Calculated properties

Task: estimate the r2SCAN ΔSCF on r2SCAN+rVV10 geometries result for a C atom (bonded to H, N and 2 C; one of 2 alike) of intact adsorbed SiH3(NiPr2) on O-precovered Ru(0001) (0.25 ML, hcp sites, 2×2) (surface coverage 0.99 nm⁻²) (remark: not checked against measurements; at best metastable, as a reacted form is lower; the hole is probably overscreened in this small cell).
Answer: core-level C 1s binding-energy shift (relative to C bonded to H, N and 2 C in gaseous SiH3(NiPr2), after adding the adsorbate-free surface's work function) -0.48 eV and final-state (screening) part of the C 1s shift (relative to C bonded to H, N and 2 C in gaseous SiH3(NiPr2), after adding the adsorbate-free surface's work function) -1.40 eV

Q: What does r2SCAN with a full core hole give for an O atom (neighbours Zn at 2.01 Å (which has 4 O), Zn at 2.01 Å (4 O), In at 2.15 Å (6 O), In at 2.24 Å (6 O); 2.38 Å from the defect) at an O vacancy (charge +2; the missing O was bonded to 2 In and 1 Zn; nearest metals In at 2.0 Å, In at 2.1 Å, Zn at 2.3 Å, Ga at 3.1 Å and Zn at 3.2 Å) in low-density a-InGaZnO₄ (ρ = 5.24 g/cm³) (remark: such values missed their lab check; a learned potential made the glass; includes a lasting rearrangement of the glass)?
A: The O K-edge absorption onset shift relative to the same atom without the defect is -0.04 eV and the O K-edge XANES centroid shift (same atom, with defect minus without) is -0.22 eV.

Q: What does r2SCAN on r2SCAN+rVV10 geometries give for a surface Hf atom (bonded to 6 O, and to Co of the adsorbate; 1.6 Å below the adsorbate-free surface's top heavy atom) beside intact adsorbed CoCp(CO)2 on hydroxylated m-HfO₂(1̄11) slab with 2.3 singly coordinated and 2.3 bridge-bonded OH groups per nm² of surface (surface coverage 0.76 nm⁻²) (remark: a bond of the surface opens)?
A: The atoms-in-molecules (AIM) charge on Hf in the ground state is 2.59 e.

Q: What does HISS give for an O self-interstitial in α-quartz silica [P3₂21] (μ_tot(q = 0) = 0 μB, μ_tot(q = -1) = 1 μB) (remark: a lower electronic state was found; one vibration describes it poorly; such barriers missed their lab check, and real ones can be far lower)?
A: The Eb,p (classical, CC diagram, q = -1 before capture) is 0.13 eV.

Task: estimate the LAK on r2SCAN geometries result for P-doped Ge (Fd-3m, 8.1×10²⁰ cm⁻³, 1.85 at.% substitutional P) (periodically repeated neutral dopants, lattice constants fixed at the undoped r2SCAN values, no SOC, L-point conduction band edge) (remark: not checked against measurements).
Answer: Ec(Γ) − E_CBM in the undoped host 0.032 eV, EΔ − E_CBM (undoped, valley at k = 0.81 kX) 0.300 eV and Δ-valley shift with respect to the CB edge due to doping (valley at 0.81 of Γ→X) 0.059 eV

Q: What does HISS give for O_i in a-In-Ga-Zn-O (In:Ga:Zn = 2:3:1) (at a site where it rests at charge 0 as a peroxide ion, with O bonded to Ga at 1.93 Å, In at 2.18 Å, In at 2.41 Å, and O bonded to Ga at 2.04 Å, Ga at 2.25 Å, Fermi level at the conduction band minimum, against ½O2) (remark: a learned potential made the glass; not checked against measurements, and a related check on crystals missed; one site in one model)?
A: The energy of formation for charge state 0 is 1.07 eV and the energy of formation for charge state -2 is -2.10 eV.

Task: estimate the HSE06-D3(BJ)//r2SCAN+rVV10 with a ωB97M-V cluster correction result for the reaction AlCl3(g) → AlCl2* + Cl* (dissociative adsorption) at the two atoms of one dimer (bare Si and bare Si) on otherwise H-covered Si(001)-2×1 (2.36 nm² cell) (remark: not checked against measurements).
Answer: initial-state adsorption energy ΔE_ads (negative if energetically favourable) -2.39 eV and energy of reaction from isolated reactants to product -2.24 eV

Task: estimate the ωB97M-V//ωB97X-D3(BJ) result for the gas-phase dissociation PdCpF⁺ → PdCp⁺ + F (remark: not checked against measurements).
Answer: dissociation energy D_0 2.65 eV

Q: What does HISS give for oxygen vacancy in amorphous indium–gallium–zinc oxide (In:Ga:Zn atomic ratio 3:2:1) (174-atom supercell, sample 7, EF at the CBM, referenced to ½O₂) (remark: a learned potential made the glass; not checked against measurements)?
A: The formation plus migration energy for long-range diffusion, from the lowest-energy site, charge state +2 is 4.34 eV.

Q: What does DFT-PBEsol give for rutile TiO2 ((100) film at +3% biaxial strain, space group Pnn2, the ideal rutile cell's axes) (remark: not checked against measurements)?
A: The lattice parameter along the a axis is 4.454 angstrom, the lattice parameter b is 4.731 angstrom, the c-axis lattice constant is 3.027 angstrom and the unit-cell volume per formula unit (V/Z) is 31.89 Å3.

Q: What does RPBE//r2SCAN+rVV10 give for the etch step HF(g) → F (on 3 Mo) + H (on 3 Mo) (HF breaking its H-F bond) on clean Mo(110) (cell area 1.12 nm²) (remark: not checked against measurements)?
A: The reaction barrier with respect to the adsorbed reactant is 0.16 eV, the transition-state energy relative to the separated reactants is 0.13 eV and the Ea,rev is 1.59 eV.

Q: What does r2SCAN + harmonic transition-state theory give for H interstitial migration in molybdenum mononitride [Pnma] (without tunneling correction, fastest diffusion direction [010]) (remark: not checked against measurements; most of the impurity would be trapped at vacancies, so a measured diffusivity would be lower)?
A: The log10 diffusivity (m²/s, T = 100 °C) is -13.5, the log10 diffusivity (m²/s, T = 400 °C) is -10.1, the log10 diffusivity (m²/s, T = 800 °C) is -8.6, the activation energy for diffusion from the Arrhenius slope at 400 °C is 0.55 eV and the log₁₀[D₀/(m² s⁻¹)] at 400 °C is -5.9.

Q: What does HSE06-D3//r2SCAN+rVV10 give for GeCl2 adsorbed on hydroxylated α-Al2O3(0001), with 15.3 bridging OH per nm² (coverage 0.73 per nm², intact) (remark: not checked against measurements)?
A: The E_ads (negative for stable adsorption) is -1.69 eV.

Q: What does RPBE//r2SCAN+rVV10 give for the reaction Br(g) → Br(surface) on initially clean NiAl(110) after adsorption of 13.0 Br atoms per nm² (cell area 0.92 nm²) (remark: r2SCAN+rVV10 missed its lab check; a rebuilt layer, which a real surface needn't reach)?
A: The ΔEr averaged over coverage from 0 to this value is -2.21 eV.

Task: estimate the harmonic transition-state theory on r2SCAN+rVV10//rev-vdW-DF2 result for the elementary step CH₃OH* + * → CH₂OH* + H* on Al₃Ti(110) with Al termination (remark: the same calculation in rev-vdW-DF2 missed its lab check on barriers; a lower minimum than the products' lies just after the saddle).
Answer: log10 kb (s⁻¹ per site, unit coverages) at 300 °C 1.3

Q: What does DFT-HSE06 give for one extra H2O molecule (intact or dissociated into two OH groups) in amorphous In-Ga-Zn-O (In:Ga:Zn = 1:1:2) (at a site beside a void where it rests at charge 0 as two hydroxyls, with O bonded to Zn at 1.92 Å, Zn at 2.08 Å, In at 2.35 Å, and O bonded to Ga at 1.83 Å, Zn at 1.97 Å) (remark: a learned potential made the glass; not checked against measurements, and a related check on crystals missed; one site in one model)?
A: The dissociation energy ΔE_diss (intact molecule → two hydroxyls) is -0.94 eV.